Computed values

Task: estimate the HSE06 (partly with r2SCAN force constants) + T-matrix and Boltzmann transport result for Cl at an interstitial site (Cl_{i}) in 4H-SiC (4H, q = +1, without phonon-carrier scattering, isotropic average) (remark: the same calculation in r2SCAN missed its lab check on dopants that give free carriers; the defect's scattering is probably a little low).
Answer: k_L (300 K, defect conc. 1e17 cm⁻³) 470 W/m-K, κ_lat(300 K) at a defect concentration of 1×10¹⁸ cm⁻³ 457 W/m-K, phononic thermal conductivity at 300 K with 1 × 10¹⁹ defects per cubic centimetre 381 W/m-K, κ_L at 300 K with 1 × 10²⁰ defects/cm³ 221 W/m-K and 300 K lattice thermal conductivity at a defect density of 1E21 cm-3 100 W/m-K